crystal, system, method, remark, log10 of the uptake rate on Ru(0001) over that on hydroxylated Si3N4 (150 °C)
bare ruthenium (0001) substrate compared with a beta-Si3N4 (0001) substrate exposing 6.0 OH and 6.0 NH sites per nm², "initial uptake of tricarbonyl(trimethylenemethane)ruthenium after the inhibitor acetylacetone (enol) (100 Pa; a layer with a one-molecule gap in each cell wherever it stays), partial pressure of the precursor: 10 Pa", transition-state theory on rev-vdW-DF2//r²SCAN+rVV10 (no better than guessing on published processes), "this method missed its lab check on sticking probabilities; first steps on ideal surfaces, not a film's selectivity; the slab has a lower form; this approach missed its lab check on selectivity; uptake on Ru(0001) is rough; uptake on hydroxylated Si3N4 may be too low", 13.9